DFT results

| formula | case | method | remark | result |
|---|---|---|---|---|
| β-SiC | F_C, 3C polytype, charge +2, spin 1/2, about C3v symmetry, nucleus: C with 4 Si at 1.87 to 1.89 Å, 4.53 Å from the atom with the most spin, mean of 6 alike | HSE06 hybrid DFT | probably depends on the cell's size | smallest-magnitude principal component of the carbon-13 HFC tensor 15.0 MHz; middle principal component of the carbon-13 HFC tensor (ordered by magnitude) 15.0 MHz; largest-magnitude principal component of the carbon-13 HFC tensor 15.5 MHz; part of the ¹³C hyperfine constant a_iso due to core-electron spin polarization 0.28 MHz |
| amorphous oxide with a metal composition of In:Ga:Zn = 5:1:6 | O atom (bonded to 1 In, 1 Ga and 1 Zn; 3.03 Å from the defect) at interstitial H (charge +1; as a hydroxyl; nearest metals Zn at 2.4 Å, Zn at 2.4 Å, In at 2.5 Å, Zn at 2.8 Å and In at 2.9 Å) | r2SCAN meta-GGA | not checked against measurements; a learned potential made the glass; without the cell's charged background, about 0.2 eV higher per unit of positive charge; with the core hole its sign may differ | O 1s binding energy shift in the initial-state approximation, relative to the O mean in the pristine film 0.06 eV; defect-induced initial-state shift in the O 1s binding energy of the same atom 0.15 eV |